First-principles data

When tetrakis(dimethylamido)hafnium adsorbed on a full inhibitor layer of pivalic acid (bound by tBuCOOH + OH* → C5H9O2* + H2O; 3.3 per nm²), less one molecule per cell, on amorphous HfO2 with 6.7 OH per nm² (1.19 nm² cell) is calculated with rev-vdW-DF2//r²SCAN+rVV10 (remark: not checked against measurements; one patch of a glass that a learned potential made), the ΔE_ads for the molecularly adsorbed state (negative = stable) is -0.83 eV.

We ran r²SCAN+rVV10 on one Ne atom in amorphous SiO2 of ordinary density, built by bond switching (at one cell's bottleneck, in a ring of 7 Si and 7 O atoms, centred 2.23 Å from the nearest atom of the undisturbed glass, closest contact Ne to O 2.44 Å, at the transition state) (remark: the glass is a bond-switching model) and found that its Bader atomic charge Q(Ne) is -0.03 e, its maximum atomic displacement of the glass is 0.22 Å and its host strain energy is 0.09 eV.

We ran r²SCAN+rVV10 on rev-vdW-DF2 geometries on an ordered monolayer of the thiol C11H24OS (R-SH → RS* + H*, R = 11-hydroxyundecyl, H* on a surface anion) on clean alpha-Al2O3 (0001) (coverage 3.41 molecules nm⁻², 2 per surface cell) (remark: not checked against measurements) and found that its monolayer formation energy per molecule from the uncoated substrate and the vapor (negative values favorable) is -2.44 eV.

When an In atom (bonded to 6 O; 3.84 Å from the defect) at an O vacancy (charge 0; the missing O was bonded to 2 Ga and 1 Zn; nearest metals Zn at 1.3 Å, Ga at 1.6 Å, Ga at 1.7 Å, Ga at 3.5 Å and In at 3.8 Å) in amorphous InGaZnO4 of low density (4.75 g/cm³) is calculated with HSE06 on r²SCAN geometries (remark: such values missed their lab check, which had only other elements; a learned potential made the glass; the sign means little, as η is near 1), the ¹¹⁵In quadrupolar coupling constant C_Q is 247 MHz.

We ran LAK on r²SCAN geometries on an H atom (neighbours Zn at 1.65 Å (which has 3 O), Zn at 1.73 Å (3 O); nearest O at 2.50 and 2.78 Å) at an O vacancy holding one H (charge 0; as H on metal; the missing O was bonded to 1 Ga and 3 Zn; nearest metals Zn at 1.7 Å, Zn at 2.0 Å, Ga at 2.2 Å, Zn at 2.3 Å and Ga at 3.3 Å) in amorphous Ga-Zn oxide (Ga:Zn = 1:1) (remark: not checked against measurements; a learned potential made the glass; this form is never the stable one in HSE06) and found that its isotropic part of the ¹H hyperfine tensor is 7 MHz, its smallest-magnitude eigenvalue of the ¹H hyperfine matrix is 5.7 MHz, its ¹H hyperfine interaction along the principal axis of second-strongest coupling is 6.5 MHz and its largest-magnitude principal value of the ¹H hyperfine tensor is 8.9 MHz.

We ran HSE06 (relaxed in HSE06) on self-trapped holes (a peroxide at charge +2) in amorphous In-Ga oxide (In:Ga = 1:2) (on atoms within a few Å of an O site at the top of the valence band, originally bonded to Ga at 1.85 Å, Ga at 1.89 Å, Ga at 1.92 Å) (remark: a learned potential made the glass; not checked against measurements, and a related check on crystals missed; one site in one model) and found that its E_CBM - E(0/2+) is 1.78 eV, its E_CBM - E(+/2+) is 1.35 eV, its E_CBM - E(0/+) is 2.21 eV, its E(0/2+) - E_VBM is 1.22 eV, its E(+/2+) - E_VBM is 1.65 eV and its E(0/+) - E_VBM is 0.79 eV.

We ran r²SCAN+rVV10 on tetrakis(dimethylamido)titanium adsorbed on a full inhibitor layer of acetylacetone (enol) (bound by Hacac → C5H7O2* + ½ H2; 2.5 per nm²), less one molecule per cell, on clean Ru(0001) (supercell area of 1.57 nm²) (remark: not checked against measurements) and found that its ΔE_ads for the molecularly adsorbed state (negative = stable) is -1.00 eV.

We ran harmonic transition-state theory on optB88-vdW//rev-vdW-DF2 on the elementary step MoOF3* + * → MoF3* + O* on Mo(110) (remark: the same calculation in rev-vdW-DF2 missed its lab check on barriers; the saddle has no imaginary mode on a rigid slab; an earlier saddle may be higher) and found that its base-10 logarithm of the forward reaction rate constant in s⁻¹ at 200 °C is 9.0, its base-10 logarithm of the forward reaction rate constant in s⁻¹ at 300 °C is 9.6, its base-10 logarithm of the forward reaction rate constant in s⁻¹ at 400 °C is 10.1 and its lg(k_rev/s⁻¹) at 300 °C, site-normalised, unit coverages is 5.9.

When the Y–Pb pair (neutral atoms, isolated) (lowest-energy state found, ratio of the interatomic potential to the unscreened nuclear repulsion) is calculated with scalar-relativistic r²SCAN (remark: not checked against measurements), the interatomic screening function at 0.8 Å separation is 0.0127, the interatomic screening function at 0.9 Å separation is 0.00884 and the interatomic screening function at 1 Å separation is 0.00625.

We ran r²SCAN + Landauer transport on S at the Σ11 (113)[1-10] symmetric tilt grain boundary in fcc Cu (dopant on Cu site, 4.72 dopant atoms/nm²) (remark: this method missed its lab check on pure metals' clean boundaries; may not be converged) and found that its segregation-induced change in GB specific resistance is 0.676 fΩ m², its resistance-area product is 0.741 fΩ m², its average probability of electron reflection is 45.7 % and its areal Landauer conductance is 0.6166 ×10¹⁵ S/m².

We ran DFT (LDA) on Zr-substituted perovskite SrTiO3 (1 Zr on Ti sites per 8 formula units) (stress-free, space group R3, pseudocubic axes a ≤ b ≤ c) (remark: not checked against measurements; the cell is polar, so this may be a frozen ferroelectric's response; omits the quantum motion that keeps real SrTiO3 non-polar; includes local shifts around the defects) and found that its ionic polarization calculated from formal charges is 13.9 μC/cm².

We ran RPBE//r²SCAN+rVV10 on the reaction N-SiH(NMe2)2* + H → N-SiH(NMe2)(NMeCH2)* + H2 (hydrogen abstraction by a radical; following N-H* + SiH(NMe2)3 → N-SiH(NMe2)2* + HNMe2; the grafted Si is bonded to one NH of the surface) on (0001) surface of β-Si3N4 covered by 6.0 NH2 and 6.0 NH per nm² (surface supercell of 1.50 nm²) (remark: not checked against measurements) and found that its E_ads before reaction (negative = bound) is 0.01 eV, its reaction energy from separated reactants to separated products is -0.63 eV, its reaction energy from separated reactants to adsorbed products, before desorption is -0.62 eV and its E_des (product) is -0.01 eV.